DFT results

According to DD-r²SCAN, interstitial H next to interstitial O in zinc-blende SiGe (F-43m) (an ordered alloy, net spin 0 μB at charge +1 and 1 μB at charge 0, in a metastable form at charge 0) (remark: one charge is never the lowest (negative U); depends on the cell's size; such values missed their lab check) has an emission bandwidth at 0 K for hole capture by a center of charge 0 of 0.07 eV.
According to PW6B95-D3(BJ)//ωB97X-D3(BJ), the gas-phase reaction Ta(CH$_3$O)$_3$F$_2$ + CH$_3$OH → Ta(CH$_3$O)$_4$F + HF (remark: the same calculation in ωB97M-V missed its lab check on transition metals' reaction enthalpies) has a ΔH of reaction at 298 K of 30.2 kJ/mol.